DFT results

## bare InP(110), etch step *InCl + HCl(g) → *InCl-Cl + H (on 1 P), where Cl is shared with In (HCl splitting its H-Cl bond; once the site has reacted with 1 HCl), 1.47 nm² cell
rev-vdW-DF2//r²SCAN+rVV10 results
remark: not checked against measurements; a higher saddle may lie on the way; the saddle covers only a later part of the step
activation energy from the initial state: 0.69 eV
TS energy relative to separated reactants: -0.65 eV

## OH-covered SiO<sub>2</sub> (101) surface (α-cristobalite model) with 4.9 (Si-O)3Si-OH groups per nm², etch step (*NH)2(*O)SiF + HF(g) + NH3(g) → (*NH)(*O)SiF2···*NH2 + NH3(g) (HF adding across the Si-N back bond, with NH3 as the proton's relay; NH in place of two of the site's O neighbours), 1.63 nm² cell
r²SCAN+rVV10 results
remark: this method missed its lab check on barriers; a higher saddle may lie on the way; the saddle covers only a later part of the step
intrinsic activation energy (relative to the adsorbed reactant): 0.62 eV
TS energy relative to separated reactants: -0.92 eV
overall activation energy with desorption included, taken as the largest climb from any state to a later one: 0.92 eV

## β-Si<sub>3</sub>N<sub>4</sub>(0001) terminated with 6.0 NH<sub>2</sub> and 6.0 NH groups per nm², reaction N-H* + BMe3 → N-BMe2* + CH4 (first ligand exchange), 1.50 nm² cell
rev-vdW-DF2//r²SCAN+rVV10 results
remark: r2SCAN+rVV10 missed its lab check on barriers
E<sub>a</sub> (from the adsorbed state): 1.46 eV
E<sub>TS</sub> relative to the separated reactants: 0.64 eV
back-reaction barrier from the surface-bound products: 2.14 eV
effective barrier with desorption included (largest climb from any state to a later one along the reaction path): 1.46 eV

## F-terminated wurtzite ZnO(10-10) with 11.9 F/nm², ligand transfer F* + ZrCl4 → Cl* + ZrFCl3, which hands Cl to a top Zn atom (originally bonded to 4 F and 1 O), 1.34 nm² cell
r²SCAN+rVV10 results
remark: this method missed its lab check on barriers; a higher saddle may lie on the way; other bonds change too; the surface is metastable, as it has a lower form
intrinsic activation energy (relative to the adsorbed reactant): 0.36 eV

## otherwise Cl-covered Si(001)-2×1, reaction I* + H* → HI(g) (recombinative desorption) at the two atoms of one dimer (Si-I and Si-H), 2.36 nm² cell
HSE06-D3(BJ)//r²SCAN+rVV10 with a ωB97M-V cluster correction results
remark: r2SCAN+rVV10 missed its lab check on barriers; the saddle may be that of another motion
barrier height ΔE‡: 2.46 eV
back-reaction barrier from the surface-bound products: 0.09 eV
effective barrier with desorption included (largest climb from any state to a later one along the reaction path): 3.19 eV

## non-crystalline Ta<sub>2</sub>O<sub>5</sub>, reaction Ta-O + HBr → Ta-Br + H-O of one molecule with one Ta-O bond, at the bond with the lowest transition state found
rev-vdW-DF2 on r²SCAN+rVV10 geometries results
remark: barely checked against measurements; a learned potential made the glass; probably about 0.2 eV too low, to judge by coupled cluster on molecules; the search is unsure in glasses with a metal; the molecule may have easier ways to react; the attacked bond doesn't fully break
E<sub>act</sub> with respect to the molecule's most favorable state next to the bond: 0.23 eV

## otherwise H-passivated Ge(001)-2×1 surface, reaction SiH2Cl2(g) → SiH2Cl* + Cl* (dissociative adsorption; SiH2Cl goes to the Ge atom and Cl to the Ga atom) at the two atoms of one dimer (bare Ge and bare Ga), 2.56 nm² cell
RPBE//r²SCAN+rVV10 results
remark: r2SCAN+rVV10 missed its lab check on barriers
activation barrier from the adsorbed state: 0.33 eV
transition state energy with respect to the isolated reactants: 0.69 eV
reverse barrier: 1.27 eV
max(E<sub>j</sub> − E<sub>i</sub>) over all states i and later states j of the reaction path: 0.69 eV

## slab of Ge(111) whose top-layer atoms are each capped with one H, etch step (*Ge)GeH2F + HCl(g) → *GeH + GeH2ClF(g) (HCl breaking the last Ge-Ge back bond), 1.25 nm² cell
HSE06-D3(BJ)//r²SCAN+rVV10 results
remark: r2SCAN+rVV10 missed its lab check on barriers
energy barrier from the adsorbed reactants to the transition state: 1.53 eV
barrier height relative to the separated reactants: 1.18 eV
energy barrier for the back reaction from the adsorbed product complex: 1.46 eV

## uncovered TiN(100) surface, reaction SiH3* → SiH2* + H* (further dissociation; following SiH3(NiPr2) → SiH3* + NiPr2*; the grafted Si is bonded to no atom of the surface), 1.16 nm² cell
rev-vdW-DF2//r²SCAN+rVV10 results
remark: not checked against measurements
forward reaction barrier, E<sub>a</sub>,fwd: 0.90 eV
reverse barrier: 0.44 eV

## hydroxylated α-Al2O3(0001), with 15.3 bridging OH per nm², reaction O-H* + O-Al(OMe)2* → (O)2Al(OMe)* + MeOH (later ligand exchange; following O-H* + Al(OMe)3 → O-Al(OMe)2* + MeOH; the grafted Al is bonded to one O and two OH of the surface), 1.37 nm² cell
rev-vdW-DF2//r²SCAN+rVV10 results
remark: r2SCAN+rVV10 missed its lab check on barriers
barrier height ΔE‡: 0.34 eV
back-reaction barrier from the surface-bound products: 0.47 eV
effective barrier with desorption included (largest climb from any state to a later one along the reaction path): 0.70 eV

## ZrF<sub>4</sub> (β polymorph), (100) surface, ligand transfer F* + SiCl4 → Cl* + SiFCl3, which hands Cl to a top Zr atom (originally bonded to 6 F; already with 1 Cl in place of as many F), 1.54 nm² cell
ωB97M-V//r²SCAN+rVV10 results
remark: r2SCAN+rVV10 missed its lab check on barriers
intrinsic activation energy (relative to the adsorbed reactant): 0.88 eV
TS energy relative to separated reactants: 0.30 eV
energy barrier of the back reaction from the adsorbed products: 0.83 eV
overall activation energy with desorption included, taken as the largest climb from any state to a later one: 0.88 eV

## 4H-SiC(0001), otherwise H-terminated, reaction H(g) + CH3* → CH2* + H2(g) (abstraction by a radical) at a surface Si atom, a neighbouring Si bears H, 0.98 nm² cell
ωB97M-V//r²SCAN+rVV10 results
remark: r2SCAN+rVV10 missed its lab check on barriers
activation barrier from the adsorbed state: 0.50 eV
transition state energy with respect to the isolated reactants: 0.54 eV
reverse barrier height with respect to the products in their adsorbed state: 0.63 eV
overall reaction barrier, maximum energy rise from any state to a subsequent state, including product desorption: 0.54 eV

## non-crystalline Zr<sub>2</sub>Al<sub>2</sub>O<sub>7</sub>, reaction Al-O + H2 → Al-H + H-O of one molecule with one Al-O bond, at the bond with the lowest transition state found
PBE0-D3(BJ) on r²SCAN+rVV10 geometries results
remark: barely checked against measurements; a learned potential made the glass; probably about 0.2 eV too low, to judge by coupled cluster on molecules; the search is unsure in glasses with a metal
E<sub>act</sub> with respect to the molecule's most favorable state next to the bond: 0.33 eV

## clean InAs(111)B-2×2, reaction In(CH3)3(g) → In(CH3)2* + CH3* (dissociative adsorption) at two atoms of one trimer (bare As and bare As), 1.92 nm² cell
rev-vdW-DF2//r²SCAN+rVV10 results
remark: r2SCAN+rVV10 missed its lab check on barriers
activation barrier from the adsorbed state: 1.04 eV
transition state energy with respect to the isolated reactants: 0.48 eV
max(E<sub>j</sub> − E<sub>i</sub>) over all states i and later states j of the reaction path: 1.04 eV

## 2×1-reconstructed clean Ge(001), reaction AsH2C(CH3)3(g) → AsHC(CH3)3* + H* (dissociative adsorption; AsHC(CH3)3 goes to the Ge atom and H to the Sn atom) at neighbouring atoms of two dimers in one row (bare Ge and bare Sn), 2.56 nm² cell
RPBE//r²SCAN+rVV10 results
remark: r2SCAN+rVV10 missed its lab check on barriers
activation barrier from the adsorbed state: 0.71 eV
transition state energy with respect to the isolated reactants: 0.49 eV
reverse barrier: 0.58 eV

## 5-coordinated surface site of ScF<sub>3</sub> (100), ligand transfer F* + TiCl4 → Cl* + TiFCl3, which hands Cl to a top Sc atom (originally bonded to 5 F), 1.62 nm² cell
HSE06-D3(BJ)//r²SCAN+rVV10 results
remark: r2SCAN+rVV10 missed its lab check on barriers; a higher saddle may lie on the way; a lower path may exist
intrinsic activation energy (relative to the adsorbed reactant): 0.73 eV
TS energy relative to separated reactants: -0.87 eV
energy barrier of the back reaction from the adsorbed products: 0.03 eV

## hydroxylated MgO(111), with 13.1 bridging OH per nm², reaction O-H* + Si2Cl6 → O-Si(SiCl3)Cl2* + HCl (first ligand exchange; SiCl3 = trichlorosilyl), 0.91 nm² cell
r²SCAN+rVV10 results
remark: this method missed its lab check on barriers
activation barrier from the start of the path: 0.48 eV
E<sub>TS</sub> relative to the separated reactants: 0.08 eV
reverse barrier from an intermediate: 1.91 eV
effective barrier with desorption included (largest climb from any state to a later one along the reaction path): 0.63 eV

## non-crystalline GeSe, reaction Ge-Ge + H2 → Ge-H + H-Ge of one molecule with one Ge-Ge bond, mean over 3 typical bonds
r²SCAN on r²SCAN+rVV10 geometries results
remark: barely checked against measurements; a learned potential made the glass; probably about 0.2 eV too low, to judge by coupled cluster on molecules; many such bonds gave no path; a higher saddle may lie on the way
E<sub>act</sub> with respect to the molecule's most favorable state next to the bond: 1.16 eV

## unpassivated Ta(110) surface, reaction MoOCl4 → MoOCl3* + Cl* (dissociative adsorption), 1.23 nm² cell
r²SCAN+rVV10 results
remark: this method missed its lab check on barriers; a lower path may exist; no saddle was found
activation energy from the start of the reaction path: 0.00 eV

## uncovered GaAs(110) surface, reaction Ti(NMe2)4 → Ti(NMe2)3* + NMe2* (dissociative adsorption), 1.35 nm² cell
RPBE//r²SCAN+rVV10 results
remark: r2SCAN+rVV10 missed its lab check on barriers; a higher saddle may lie on the way; the saddle covers only a later part of the step; the saddle may be that of another motion
activation barrier from the adsorbed state: 0.06 eV
transition state energy with respect to the isolated reactants: 1.33 eV
max(E<sub>j</sub> − E<sub>i</sub>) over all states i and later states j of the reaction path: 1.33 eV

## bare zinc-blende ZnS(110), etch step SF4(g) → F (on 1 Zn) + SF3 (on 1 S and 1 Zn) (SF4 breaking its S-F bond), 1.22 nm² cell
rev-vdW-DF2//r²SCAN+rVV10 results
remark: not checked against measurements
intrinsic activation energy (relative to the adsorbed reactant): 1.15 eV
TS energy relative to separated reactants: 0.59 eV
reverse barrier: 0.67 eV
largest cumulative energy rise between any state and a later one on the reaction pathway: 1.15 eV

## hydrogenated amorphous Si network (H<sub>12</sub>Si<sub>108</sub>) in which 10% of the atoms are H, reaction Si-H + NH3 → Si-NH2 + H2 of one molecule with one Si-H bond, at one 1.5 Å bond picked as typical, with the attacked Si bonded to H at 1.50, Si at 2.33, Si at 2.35 and Si at 2.48 Å, and the leaving H to 1 Si
r²SCAN+rVV10 results
remark: barely checked against measurements; a learned potential made the glass; other bonds change too; probably about 0.2 eV too low, to judge by coupled cluster on molecules; the highest of 2 saddles; the molecule is no longer intact at the start
E<sub>act</sub> with respect to the molecule's most favorable state next to the bond: 0.51 eV

## clean (001) face of ZrO<sub>2</sub> in the monoclinic phase, etch step *OH + *OH → *O + H2O(g) (H2O forming from OH and a neighbouring OH; once the site has reacted with 2 HF), 1.07 nm² cell
RPBE//r²SCAN+rVV10 results
remark: not checked against measurements; the initial surface may have a lower form; the surface is metastable, as it has a lower form
kinetic barrier: 0.83 eV
energy barrier for the back reaction from the adsorbed product complex: 0.13 eV

## phosphosilicate glass with one P to eight Si (modelled as Si32P4O74), reaction Si-O + H2S → Si-SH + H-O of one molecule with one Si-O bond, at the bond with the lowest transition state found
r²SCAN on r²SCAN+rVV10 geometries results
remark: barely checked against measurements; the glass is a bond-switching model; probably about 0.2 eV too low, to judge by coupled cluster on molecules
E<sub>act</sub> with respect to the molecule's most favorable state next to the bond: 1.37 eV